Calculated properties

CsNaMgO2 in C2/c, (110)-oriented surface, 10.0 Å film by r2SCAN+rVV10 => E_vac − E_CBM 0.56 eV
AuAsTe in Pca21, two-dimensional crystal, 2 layers by r2SCAN+D3(BJ) => energy of cleavage 0.46 J/m2